{"formula": "the reaction BHN(C(CH3)(NCH3))(CH3)* → Me-amd* + BH* on Ru(0001)", "case": "Me-amd: N,N'-dimethylacetamidinate", "xc": "optB88-vdW//rev-vdW-DF2", "remark": "not checked against measurements", "reaction energy for separately adsorbed reactants and products [eV]": 0.59}
{"formula": "H-saturated Si0.5Ge0.5(100)-(2×1) with one H per dimerized surface atom", "case": "band of the symmetric Mo-O stretch of O bonded to Mo (one mode per cell) at the reacting site after the step Si-H* + MoO2Cl2 → Si-MoO2Cl* + HCl, computational cell 1.2 nm² in area", "xc": "DFT-PBEsol", "remark": "one random arrangement of the alloy; the product may have lower forms", "ν̃_harm [cm-1]": 995}
{"formula": "diamond cubic Si", "sg": "Fd-3m", "case": "interstitial Fe next to interstitial H, charge +1, spin 1, about Cs symmetry, nucleus: Si with 4 Si at 2.35 to 2.38 Å and 1 Fe at 2.83 Å, 2.83 Å from the atom with the most spin, mean of 2 alike", "xc": "DFT-HSE06", "spin-up minus spin-down electron count in the atom's Voronoi cell [electrons]": -0.014, "atomic s spin population ρ_s (PAW sphere) [electrons]": 0.002, "site-projected net spin of p character (PAW sphere) [electrons]": -0.005, "N_d↑ − N_d↓ in the atom's PAW sphere [electrons]": 0.002}
{"formula": "Co(CO)4(ads) → Co(CO)3(ads) + CO(ads) on mixed-terminated (Co/Si) CoSi(100)", "xc": "harmonic transition-state theory on r2SCAN+rVV10//rev-vdW-DF2", "remark": "the same calculation in rev-vdW-DF2 missed its lab check on barriers; it probably has a faster way to split; no saddle was found on the path; the slab's lower magnetic state isn't used; a reactant or product has no intact minimum", "log10 of the reverse rate constant in s⁻¹ at 300 °C, per site at unit coverages": -1.5}
{"formula": "reaction Si2H6* → 2 SiH3* on Si-terminated tetragonal MoSi2(112) precovered with 16.9 Si per nm²", "case": "slab area 1.24 × 10⁻¹⁴ cm² per cell", "xc": "RPBE//rev-vdW-DF2", "remark": "the surface itself rearranges; the layer rearranges into a lower form than its reference; the layer has a lower arrangement that the search missed; counts from the reactant's rearranged layer; the reactant is unbound in this method, so this means little", "energy barrier for the surface reaction from the adsorbed initial state [eV]": 0.93}
{"formula": "wurtzite GaN", "sg": "P63mc, No. 186", "case": "pair made of an interstitial hydrogen atom and a gallium vacancy, lowest formation energy configuration for each q", "xc": "DD-r2SCAN", "remark": "the spin is unsure; not checked against measurements", "trap level E_t − E_v (0/1−) [eV]": 1.60, "pressure dependence of the (0/-1) level above E_V, d(E_T − E_V)/dP [meV/GPa]": -5, "pressure coefficient of the depth of the (0/-1) charge transition level below the conduction band edge [meV/GPa]": 43}
{"formula": "In(acac)3 adsorbed on amorphous InGaZnO4 with 6.9 OH per nm²", "case": "adsorbed without dissociation, 0.43/nm²", "xc": "ωB97M-V//r2SCAN+rVV10", "remark": "not checked against measurements; partly dissociated, with a bond stretched by over 18%; one small patch, and a learned potential made the glass; the surface is metastable, as it has a lower form; a bond of the surface opens", "E_ads (negative for stable adsorption) [eV]": -2.11}
{"formula": "monoclinic (P21/c) HfO2 with Ca on 3.12% of the cation sites and compensating vacancies on 1.56% of the O sites", "case": "clamped to the polar phase's (111) plane at +3% biaxial strain, in its own lowest orientation, one quasi-random Hf31CaO63 cell", "xc": "HSE06 on r2SCAN+rVV10 geometries", "remark": "not checked against measurements", "energy difference from the polar Pca2_1 film, E − E_film(Pca2_1) [meV per formula unit]": -39.0}
{"formula": "N2H4* dissociation to NH2NH* + H* on the HfN(100) surface exposing both Hf and N", "xc": "harmonic transition-state theory on rev-vdW-DF2", "remark": "this method missed its lab check on barriers; the program warned about an electronic state; the barrier may be too low, as DFT didn't follow the whole path", "log10 of the forward rate constant in s⁻¹ at 200 °C": 7.0, "log10 of the forward rate constant in s⁻¹ at 300 °C": 8.0, "log10 of the forward rate constant in s⁻¹ at 400 °C": 8.7, "log10 of the reverse rate constant in s⁻¹ at 300 °C, per site at unit coverages": -0.5}
{"formula": "V_O near the a-HfO2/a-SiO2 interface", "case": "2.0 Å into the amorphous HfO2 from interface 1, total charge +2, reaction: H in the O vacancy + H on a nearby anion → the vacancy + H2", "xc": "HISS + transition-state theory with a kT/h prefactor", "remark": "one path at one site in one model; may include a change elsewhere in the stack; not checked against measurements", "lg(k_f/s⁻¹), ZPE-corrected, at 125 °C": 0.4, "lg(k_f/s⁻¹), ZPE-corrected, at 400 °C": 5.7}
{"formula": "OH-terminated α-cristobalite SiO2(101) with 4.9 single Si-OH groups per nm²", "case": "band of the bend of OH bonded to Si (the 3rd highest in wavenumber of 3 such; one mode per cell) at the reacting site after the step O-H* + SiMe2(NMe2)2 → O-SiMe(NMe2)2* + CH4, computational cell 1.6 nm² in area", "xc": "DFT-PBEsol", "remark": "not checked against measurements; the product may have lower forms; less sure, as it couples to atoms that were held", "per-cell infrared absorption intensity for light polarized normal to the surface [km/mol]": 37}
{"formula": "slab model of the orthorhombic Pca21 Hf0.5Zr0.5O2 (111) surface (free-standing, 5 cation layers)", "case": "polar axis c, Hf and Zr in alternate planes, at -3% biaxial strain, with 1 × (OH⁻ added on the positive face and H⁺ added on the negative face) per 43 Å² cell", "xc": "r2SCAN on r2SCAN+rVV10 geometries", "remark": "not checked against measurements; sensitive to the arrangement of H", "electron potential energy in vacuum outside the positive polar surface minus that outside the negative one [eV]": 0.06}
{"formula": "slab model of the orthorhombic Pca21 HfO2 (101) surface (free-standing, 10 cation layers)", "case": "polar axis along c, clean surfaces", "xc": "r2SCAN+rVV10", "remark": "not checked against measurements; includes the effect of the field from its faces' net charge; it may have no barrier to the lower form; only metastable", "half the slab's total excess 2D stress along the 5.01 Å lattice vector (tensile positive) [N/m]": -2.34, "excess stress per surface transverse to the 5.01 Å cell edge (positive values tensile) [N/m]": 4.15, "excess shear stress per face along the 5.01 Å cell edge (absolute value) [N/m]": 0.08}
{"formula": "gaseous HfEt(NMe2)3", "case": "name: tris(dimethylamido)(ethyl)hafnium", "xc": "B2GP-PLYP-D3(BJ)//ωB97X-D3(BJ)", "remark": "not checked against measurements", "vertical IP [eV]": 7.90, "IE_ad (rearranged cation structure) [eV]": 7.09}
{"formula": "the aqueous conversion of [In(H2O)6]³⁺ (octahedral, singlet) to [In(H2O)7]³⁺ (capped trigonal prismatic, singlet)", "case": "balanced by liquid water", "xc": "LC-ωPBE-D3(BJ)/SMD//B3LYP-D4 with no outer waters", "remark": "not checked against measurements", "standard Gibbs energy change (ΔG°, 25 °C) [kJ mol⁻¹]": 23.9}
{"formula": "gas-phase reaction e + InOI → InI + O⁺ + 2e", "xc": "CCSD(T)//ωB97X-D3(BJ)", "remark": "not checked against measurements", "thermodynamic threshold energy at 0 K [eV]": 15.91}
{"formula": "TaSi2", "sg": "P6222, No. 180", "case": "interstitial cobalt atom", "xc": "PBEsol on r2SCAN geometries", "remark": "not checked against measurements", "heat of solution of Co from bulk cobalt [eV]": 1.05}
{"formula": "SiCl2N(CH3)2 on the Si-terminated PtSi(011) surface (axes b < a < c)", "xc": "rev-vdW-DF2", "net atoms-in-molecules (AIM) charge of the adsorbate [e]": -0.42, "adsorption-induced work function change at a coverage of one adsorbate per 1.58 nm² [eV]": -0.52, "top harmonic vibrational frequency of the adsorbed species [cm-1]": 3053}
{"formula": "gaseous ZrCl2(OiPr)⁻", "case": "singlet, anion of: dichloro(isopropoxo)zirconium", "xc": "PBE0-D3(BJ)//ωB97X-D3(BJ)", "S–T gap E_triplet − E_singlet (without ZPVE) [eV]": 0.09}
{"formula": "CHCHCH(ads) → C2H2(ads) + CH(ads) on mixed-terminated (Al/Rh) RhAl(110)", "xc": "rev-vdW-DF2", "remark": "not checked against measurements", "reaction energy for separately adsorbed reactants and products [eV]": 0.15}
{"formula": "bare anatase TiO2(101)", "case": "ordered monolayer of the sulfonic acid C4H10O3S (R-SO3H → RSO3* + H*, R = butyl, H* on a surface anion), 2.58 molecules per nm², 1 per cell", "xc": "r2SCAN+rVV10 on rev-vdW-DF2 geometries", "remark": "not checked against measurements", "SAM formation energy per molecule vs the unfunctionalized surface and gas-phase precursor (negative if exothermic) [eV]": -2.33}
{"formula": "gaseous AlH3(NCMe)⁻", "case": "doublet, anion of: (acetonitrile)trihydridoaluminium", "xc": "ωB97X-D3(BJ)", "center-to-ligand Al-H separation [angstrom]": 1.634, "Al–N separation [angstrom]": 1.900, "angle between two Al–H bonds [degrees]": 111, "narrowest H–Al–N angle [degrees]": 106, "largest angle subtended at Al by H and N [degrees]": 110}
{"formula": "hydrogenated amorphous silicon carbide (SiC:H) with 42% H (modelled as Si40C44H60)", "case": "one H2O molecule, at one cell's lowest site, centred 2.37 Å from the nearest atom of the undisturbed glass, closest contact H to H 1.56 Å", "xc": "PBE0-D3(BJ) on r2SCAN+rVV10 geometries", "remark": "not checked against measurements; the glass is a bond-switching model", "dissolution energy (referenced to the free gas, negative if favorable) [eV]": -0.45}
{"formula": "Ir(111), with a quarter layer of O in fcc hollows (2×2)", "case": "Ti atom (bonded to 4 Cl, and to O of the surface) of intact adsorbed TiCl4, coverage 0.98 per nm²", "xc": "RPBE ΔSCF on r2SCAN+rVV10 geometries", "remark": "not checked against measurements; less sure for a transition metal in a compound", "Ti 2p3/2 chemical shift from titanium bonded to 4 Cl in the free TiCl4 molecule, vacuum-referenced by adding the adsorbate-free surface's work function [eV]": -3.50}
{"formula": "biaxially strained (−3.0%) clean Si(001)-(2×1)", "case": "reaction C (adatom) + Si (top layer) → C (top layer) + Si (adatom) (incorporation of an adatom), slab model with a 2.22 nm² lateral cell", "xc": "RPBE//r2SCAN+rVV10", "remark": "not checked against measurements", "incorporation energy E_inc, negative for favourable incorporation [eV]": -0.65}
{"formula": "Sb-substituted h-BN monolayer with an adjacent V_N, Sb on the B sublattice, free-standing", "xc": "r2SCAN+rVV10", "remark": "the conduction band edge is a weakly bound state; such values missed their lab check", "trap depth E_c − E_t (1+/0) [eV]": 4.14, "trap depth E_c − E_t (0/1−) [eV]": 1.99}
{"formula": "MgO", "sg": "Fm-3m", "case": "vacancy of Mg next to interstitial H, charge -1, atom: O with 1 H at 0.99 Å and 5 Mg at 2.16 to 2.23 Å, 1.0 Å from the defect", "xc": "r2SCAN ΔSCF", "remark": "such values missed their lab check", "O 1s BE shift vs. pristine crystal [eV]": 1.97, "initial-state term of ΔE_B(O 1s) (defective minus perfect crystal) [eV]": 1.50, "ΔE_B(O 1s) due to final-state effects (vs. the pristine host) [eV]": 0.47}
{"formula": "aqueous oxidation of the Si-Si bond of Si(OSiH3)3-SiH3 (a cluster model of silicon under its native oxide) by H2O2", "case": "3 additional explicit water molecules, 1 M etchant, stepwise oxidation, alternative to the lowest pathway found", "xc": "PBE0-D3(BJ)/SMD//B3LYP-D4", "remark": "this method missed its lab check", "Gibbs energy of activation at 25 °C taken as the largest increase from the reactants or any preceding minimum [kJ mol⁻¹]": 106.4}
{"formula": "monoclinic ZrO2", "sg": "P21/c", "case": "C on O's site next to C on O's site, charge +4, at a 3-fold site of O, C1 symmetry, atom: the other of the defect's two C, with 1 C, 2 O and 3 Zr as neighbours", "xc": "DFT-r2SCAN", "largest principal self-force constant with all other atoms frozen [eV/Å²]": 65.6, "on-site force constant along the intermediate principal axis (all other atoms fixed) [eV/Å²]": 37.8, "on-site force constant along the softest direction (all other atoms fixed) [eV/Å²]": 20.3}
{"formula": "reaction Sc(MeCp)2* → Sc(cyclo[C(CH2)CHCHCHCH])(MeCp)* + H* on Sc/Si-terminated ScSi(010) (axes c < a < b)", "xc": "rev-vdW-DF2", "remark": "this method puts whole depositions too far uphill", "reaction energy for separately adsorbed reactants and products [eV]": 0.09}
{"formula": "alpha-As2Se3", "case": "interstitial zinc atom, at the chemical-potential limit giving the lowest formation energy, Δμ(Zn) = -1.43 eV (elemental reference)", "xc": "r2SCAN+rVV10 with HSE06 band edges", "remark": "a lower state may be missing; not checked against measurements", "formation energy at the VBM for charge state +2 [eV]": -0.23, "formation energy at the VBM for charge state +1 [eV]": 1.00, "formation energy at the VBM for charge state 0 [eV]": 2.14, "formation energy with the Fermi level at midgap [eV]": 1.77}
{"formula": "H_i defect in amorphous In-Ga-Zn oxide, cation ratio In:Ga:Zn = 1:1:2", "case": "162-atom supercell, sample 8", "xc": "r2SCAN + transition-state theory", "remark": "a learned potential made the glass; the activation energy is too high, to judge by measurements", "log10 D_eff [cm²/s] (T = 100 °C, E_F = CBM, trapping at q = -1)": -16.3, "log10 D_eff [cm²/s] (T = 200 °C, E_F = CBM, trapping at q = -1)": -13.2, "log10 D_eff [cm²/s] (T = 300 °C, E_F = CBM, trapping at q = -1)": -11.2, "log10 D_eff [cm²/s] (T = 400 °C, E_F = CBM, trapping at q = -1)": -9.8}